Calculated properties

1. CoFe3 in P4/nmm, V_Fe[0] center (site 2 of 3), simulation box of 32 atoms: r2SCAN average outward displacement of the defect's nearest neighbors -0.058 Å, maximum atomic displacement in the host lattice 0.081 Å
2. TaHf7C6N2 in Cm, V_Hf[0] center (site 1 of 7), simulation box of 48 atoms: r2SCAN average outward displacement of the defect's nearest neighbors 0.137 Å, maximum atomic displacement in the host lattice 0.162 Å
3. AgAu4Ba2Si3 in P-4m2, V_Ba[0] center, simulation box of 30 atoms: r2SCAN average outward displacement of the defect's nearest neighbors -0.080 Å, maximum atomic displacement in the host lattice 0.843 Å
4. BaSbAsO6 in P312, V_O[0] center, simulation box of 27 atoms: r2SCAN average outward displacement of the defect's nearest neighbors 0.028 Å, maximum atomic displacement in the host lattice 0.525 Å
5. alpha-Mn2O3 in Ia-3, V_O[0] center, simulation box of 40 atoms: r2SCAN average outward displacement of the defect's nearest neighbors -0.035 Å, maximum atomic displacement in the host lattice 0.235 Å
6. Bi3Ba7O2 in I4/mmm, V_Bi[0] center (9-fold site), simulation box of 24 atoms: r2SCAN average outward displacement of the defect's nearest neighbors -0.066 Å, maximum atomic displacement in the host lattice 0.467 Å
7. WTi3Si8 in C222, V_Si[0] center (next to 5 Si, 3 Ti and 2 W), simulation box of 24 atoms: r2SCAN average outward displacement of the defect's nearest neighbors -0.046 Å, maximum atomic displacement in the host lattice 0.230 Å
8. Th2NAsO in P3m1, V_N[0] center, simulation box of 30 atoms: r2SCAN average outward displacement of the defect's nearest neighbors 0.115 Å, maximum atomic displacement in the host lattice 0.130 Å